* Sm$_2$ZrS$_5$ (#62): r2SCAN S rms displacement from equilibrium along a, ⟨u_a²⟩^(1/2), at 298 K 0.086 Å, r.m.s. amplitude of vibration of sulfur parallel to the b axis at 298 K 0.080 Å, r.m.s. amplitude of thermal vibration of S along the c-axis at T = 298 K 0.080 Å
* BaMgGe (#129): r2SCAN (remark: may be too low, without LO-TO splitting) phonon cutoff frequency 263 cm⁻¹
* SrCaMgAs$_2$ (#36): r2SCAN and r2SCAN+rVV10 (remark: signs depend on the cell's orientation) linear electrooptic coefficient r23 (electronic only) -0.72 pm/V, linear electrooptic coefficient r42 (electronic only) -0.72 pm/V, linear electrooptic coefficient r33 (electronic only) 0.72 pm/V, linear electrooptic coefficient r51 (electronic only) 0.59 pm/V, linear electrooptic coefficient r13 (electronic only) 0.59 pm/V
* ZnCoF$_6$ (#148): r2SCAN+U per-axis rms displacement of Zn atoms from equilibrium at 0 K 0.043 Å, per-axis rms displacement of Co atoms from equilibrium at 0 K 0.037 Å, per-axis rms displacement of F atoms from equilibrium at 0 K 0.062 Å
* Ba$_3$Rh(CN)$_3$ (#176), valence-band holes: r2SCAN + spin-orbit coupling (remark: The undoped crystal's own electrons and holes change the coefficient by 10 μV/K or more up to 10¹⁹ per cm³ at 600 K and up to 10²⁰ at 900 K, and the second set's often at heavier doping and lower temperature too. Those values, of which some even have their sign reversed, hang on the gap, and on giving electrons and holes the same relaxation time. r2SCAN usually makes a gap too narrow. HSE06 gives these bands a gap of 0.97 eV) Seebeck coefficient at 300 K and a carrier concentration of 1e+18 cm⁻³ 680 μV K⁻¹, Seebeck coefficient at 300 K and a carrier concentration of 1e+19 cm⁻³ 481 μV K⁻¹, Seebeck coefficient at 300 K and a carrier concentration of 1e+20 cm⁻³ 283 μV K⁻¹, Seebeck coefficient at 300 K and a carrier concentration of 1e+21 cm⁻³ 88 μV K⁻¹
* lithium nickel fluorosulfate (#2), for T = 300 K: r2SCAN+U phonon thermal conductivity in the a direction inside one 100 nm grain 2.6 W/(m K), lattice thermal conductivity κ$_L$ of an individual 100 nm crystallite along the b axis 2.8 W/(m K), κ$_L$ along c in a single 100 nm grain 2.4 W/(m K)
* Ga$_2$SeS$_2$ (#109): r2SCAN+rVV10 and r2SCAN position of the strongest infrared absorption band 273 cm⁻¹, intensity of the strongest infrared line 557 km/mol, infrared intensity sum 1219 km/mol, highest infrared-active longitudinal optical mode frequency 386 cm⁻¹
* Ta$_2$Ge (#140): r2SCAN plasma energy ħω_p 3.8 eV, rms Fermi velocity 0.40 ×10⁶ m/s, total DOS at the Fermi level (both spins) 0.58 per eV per atom, λ 0.68, transport e-ph coupling strength (λ$_{tr}$) 0.70, λ$_{tr}$-weighted median phonon energy 12 meV